## monoclinic Ca6O5F (C2/m, monoclinic), (0 1 0) surface plane, 15.2 Å film
DFT-HSE06 results
theoretical energy gap: 0.00 eV

## ZnBeTe2, (010)-oriented slab, about 8 Å thick ({11-20} on the underlying hexagonal axes), with Se for the outermost Te
rev-vdW-DF2 results
theoretical energy gap: 2.34 eV

## Rb4HfTe4 (I-42m)
DFT-HSE06 results
theoretical energy gap: 3.14 eV

## orthorhombic RbIO2F2 (Pca2_1, orthorhombic)
GAM results
theoretical energy gap: 4.54 eV

## tetragonal Al3CuCo2 (P4/mmm, tetragonal), (1 0 1) surface plane, 10.8 Å film
DFT-HSE06 results
theoretical energy gap: 0.00 eV

## cubic Po4S5O3 (P-43m, cubic)
DFT-r2SCAN results
theoretical energy gap: 0.21 eV

## tetragonal Mo4Ta5Hf (P4/mmm, tetragonal), (1 0 1) surface plane, 6.3 Å film
HISS results
theoretical energy gap: 0.00 eV

## monoclinic VHf3S4Se4 (Pm, monoclinic), atomically thin sheet, 1 layer
HSE06+D3(BJ) results
remark: doubtful
theoretical energy gap: 0.20 eV

## rhombohedral AgCu2Ti3S8 (R-3m, rhombohedral)
DFT-HSE06 results
theoretical energy gap: 0.00 eV

## Ba3O2 (I41md), (110) surface, 8.2 Å film
DFT-HSE06 results
theoretical energy gap: 0.00 eV

## monoclinic Al2BiBO6 (C2, monoclinic)
DFT-PBEsol results
theoretical energy gap: 3.52 eV

## InNiPtHf, (110)-oriented slab, about 9 Å thick, with Cd for the outermost In
DFT-HSE06 results
theoretical energy gap: 0.00 eV

## monoclinic KCl2 (C2/m, monoclinic), (0 1 0) surface plane, 8.7 Å film
DFT-HSE06 results
theoretical energy gap: 3.56 eV

## rhombohedral SnInAg (R3m, rhombohedral)
optB88-vdW results
theoretical energy gap: 0.00 eV

## hexagonal Au6SrBa2 (P6/mmm, hexagonal), (10-10) surface plane, 7.1 Å film
DFT-HSE06 results
theoretical energy gap: 0.00 eV

## rhombohedral Cd4S3Te (R3m, rhombohedral), (11-20) surface plane, 4.2 Å film
BLYP+D3 results
theoretical energy gap: 2.29 eV